Li2SiO3 [Cmc21], on the r2SCAN structure / G₀W₀@r²SCAN / computed minimum direct energy gap: 9.32 eV